Simulation summary

Crystal	Space group	Method	Formation energy from the elements [eV per atom]
GaHf$_{4}$Si	I422	PET-MAD-S 1.6 (machine-learned potential)	-0.63